Calculated properties

## YInO$_{3}$ (yttrium indium oxide) (Pnma), biaxially strained by -1.5% in the (001) plane
DSH+SOC results
computed minimum direct band gap: 5.538 eV

## FrNa2AsSe4 (I-42m), on the lattice of FrNa2AsS4
HSE06 results
computed minimum direct band gap: 2.267 eV

## La2Zr2O5Se2 (I4/mmm), at 6 GPa
r²SCANh+SOC results
computed minimum direct band gap: 2.541 eV

## monoclinic gallium(III) selenide, biaxially strained by +1.6% in the (001) plane
PBEsol results
computed minimum direct band gap: 1.048 eV
experimental value: unstrained Ga2Se3 (β, Cc): band gap 1.98 eV (300 K, electrical)

## AgAlSe$_{2}$ (silver aluminum selenide) (P4$_{2}$/m)
PBEsol results
computed minimum direct band gap: 2.805 eV
experimental value: AgAlSe2 (chalcopyrite, I-42d): band gap 2.55 eV

## ZrS$_{2}$ (zirconium disulfide) (R$\bar{3}$m), biaxially strained by +1.5% in the (0001) plane
HSE06+D3(BJ) results
computed minimum direct band gap: 2.351 eV

## SnB$_{2}$TiS$_{6}$ (R$\bar{3}$), biaxially strained by +1% in the (0001) plane
HSEsol results
computed minimum direct band gap: 1.008 eV
E(ε) − E(0): 1.426 meV atom⁻¹
avg. in-plane stress (+ = tension): 1.181 GPa

## Hf$_{2}$ZrSSe$_{5}$ (P3m1), [11$\bar{2}$0] axis strained uniaxially by -1%
HSE06 results
computed minimum direct band gap: 1.579 eV

## AlB$_{2}$P$_{2}$Sb (P3m1)
MS0 results
computed minimum direct band gap: 1.310 eV

## RhRbCs$_{2}$F$_{6}$ (R$\bar{3}$), applied [11$\bar{2}$0]–[0001] shear of +0.75%
HSE06 results
computed minimum direct band gap: 4.732 eV

## InKC$_{2}$O$_{6}$ (R$\bar{3}$), biaxially strained by -0.8% in the (0001) plane
TM results
computed minimum direct band gap: 4.398 eV

## Zn$_{3}$Cd$_{4}$S$_{7}$ (R3m)
HSE06 results
computed minimum direct band gap: 2.313 eV

## Al$_{2}$CaC$_{2}$ (P$\bar{3}$m1), at 2 GPa
M06-SX results
computed minimum direct band gap: 2.948 eV

## Zn$_{2}$Hg$_{2}$MgTe$_{5}$ (R3m)
PBE0-1/3 results
computed minimum direct band gap: 2.214 eV

## Cs$_{2}$SeI$_{4}$ (I4/mmm), biaxially strained by -3% in the (001) plane
DD-RSH-CAM results
computed minimum direct band gap: 3.489 eV

## β-beryllium oxide, biaxially strained by -1.2% in the (001) plane
PBEsol results
computed minimum direct band gap: 7.275 eV
experimental value: unstrained BeO (P63mc): band gap 10.6 eV

## CdSb-type zinc monoarsenide
HSE06 results
computed minimum direct band gap: 1.406 eV

## Cs5AuO2Te (P4/mmm)
r2SCAN results
computed minimum direct band gap: 1.461 eV

## Mg$_{2}$TiO$_{4}$ (magnesium orthotitanate) (C2/m), lattice parameters set to Mg$_{2}$HfO$_{4}$ values
TM results
computed minimum direct band gap: 2.627 eV

## wurtzite InN (P63mc), +1.5% shear strain between [1-100] and [0001]
HSE06 results
computed minimum direct band gap: 0.673 eV
experimental value: unstrained InN (wurtzite, P63mc): band gap 0.67 eV (300 K)

## Al$_{2}$S$_{3}$ (aluminum sulfide) (P3m1)
rev-vdW-DF2 results
computed minimum direct band gap: 2.362 eV
experimental value: Al2S3 (P61): band gap 4.1 eV

## Al$_{2}$AgNaS$_{4}$ (I$\bar{4}$), +2% equibiaxial strain in (001), other strain components zero
HISS results
computed minimum direct band gap: 4.308 eV
E(ε) − E(0): 6.784 meV atom⁻¹
avg. in-plane stress (+ = tension): 2.369 GPa

## BSi$_{2}$As (I$\bar{4}$2d), biaxially strained by +1.5% in the (001) plane
GW (G0W0@HSE06) results
computed minimum direct band gap: 0.752 eV

## IrKS$_{2}$ (P6$_{3}$/mmc)
HSE06 results
computed minimum direct band gap: 2.383 eV